Simulation summary

compound  case  method  remark  shear domain wall energy γDW from the Frenkel-Kontorova model [eV/nm]  line energy of a tensile domain wall in the Frenkel-Kontorova model [eV/nm]  tensile DW width (FK model) [nm]
bilayer of H-MoSTe (S-Mo-Te from the bottom) on H-MoSTe (Te-Mo-S from the bottom) sliding from AbA BcB to AbA CaC stacking  stacking sequence read from the bottom up, capital letters denote anions  r²SCAN+rVV10  not checked against measurements  0.925  1.478  6.03
MoSSe/MoSSe bilayer whose lower layer has its S side up and upper layer its S side down (Se-Mo-S then S-Mo-Se from the bottom), sliding from AbA BcB to AbA CaC  out-of-plane pressure of 4 GPa, stacking labeled bottom to top, anions in uppercase  r²SCAN+rVV10  not checked against measurements  1.424  2.307  4.14
a parallel bilayer of GaSe sliding from AbbA BccB to AbbA CaaC stacking  under a vertical pressure of 1 GPa, sites lettered from the bottom, anions in capitals  r²SCAN+rVV10  not checked against measurements  0.866  1.406  5.81
2L AlS with parallel GaSe-type layers, sliding AbbA BccB → AbbA CaaC  stacking sequence read from the bottom up, capital letters denote anions  optB86b-vdW  not checked against measurements  0.655  1.066  7.22
a bilayer of BiTeCl (Cl-Bi-Te from the bottom) on BiTeCl (Te-Bi-Cl from the bottom) sliding from AbC AcB to AbC BaC stacking  sites lettered from the bottom, anions in capitals  r²SCAN+rVV10  not checked against measurements  0.596  0.974  4.33